DFT results

| Compound | Space group | Theory | Remark | Energy of formation [eV/atom] |
|---|---|---|---|---|
| CsCuF3 | P4/mbm, no. 127 | DFT (PBEsol) | doubtful | -2.05 |
| NbW3 | Immm, no. 71 | MACE-MPA-0 (machine-learned potential) | - | -0.05 |
| ordered Sn0.25Ge0.75Te | Amm2, no. 38 | mBEEF | doubtful: it includes the strain energy of another functional's geometry | 0.02 |
| Ga2Se5 | C2/m, no. 12 | HSE06+D3(BJ) | - | -0.46 |
| Ti2Br3ClI2 | Pm, no. 6 | DFT-LDA | doubtful: it includes the strain energy of another functional's geometry | -1.74 |
| Ga3Al2N2P3 | I-4m2, no. 119 | vdW-DF3-opt2 | doubtful: it includes the strain energy of another functional's geometry | -0.50 |
| SrPt2In3 | Cmcm, no. 63 | r2SCAN meta-GGA | - | -0.67 |
| Ti3Ru2Pt | P4/mmm, no. 123 | HSE06 hybrid DFT | doubtful: it includes the strain energy of another functional's geometry | -0.93 |
| Li2BaSiSTe3 | Cm, no. 8 | PET-OMat-S (machine-learned potential) | - | -1.00 |
| In2Al2PAs3 | P3m1, no. 156 | r2SCAN meta-GGA | - | -0.48 |
| CaZnPtGe2 | I-4m2, no. 119 | HSE06 hybrid DFT | doubtful: it includes the strain energy of another functional's geometry | -0.61 |
| Mo3Ti2S5Se5 | Cm, no. 8 | SevenNet-0 (machine-learned potential) | doubtful: it includes the strain energy of another functional's geometry | -0.91 |
| CsKNa2Te2 | P-3m1 | r2SCAN meta-GGA | - | -1.20 |
| Ir2PtNiAl4 | P4mm | MS-PBEl | doubtful: it includes the strain energy of another functional's geometry | -0.93 |
| Mg2InPN4 | Pmn21, no. 31 | DFT-LDA | doubtful: it includes the strain energy of another functional's geometry | -0.97 |
| Zr3Ir | Pm-3n | HSE06 hybrid DFT | doubtful: it includes the strain energy of another functional's geometry | -0.48 |
| PdNi2InSb | P3m1, no. 156 | DFT (PBEsol) | - | -0.27 |
| ZrScCo4Al2 | P4/mmm, no. 123 | MACE-MPA-0 (machine-learned potential) | - | -0.43 |
| Pb3Nb2O8 | R-3m, no. 166 | HSE06 hybrid DFT | - | -1.99 |
| Zr8Cr3Pt | C222, no. 21 | MACE-MPA-0 (machine-learned potential) | - | -0.05 |
| KBiSSe | R3m, no. 160 | r2SCAN meta-GGA | - | -0.93 |
| Zr2Co2Sn | P4/mbm, no. 127 | DFT-LDA | doubtful: it includes the strain energy of another functional's geometry | -0.51 |
| HfZrMoSi2 | Cmmm, no. 65 | OFR2 | - | -0.79 |
| InGa2Al2N5 | I4mm, no. 107 | HSE06 hybrid DFT | - | -0.39 |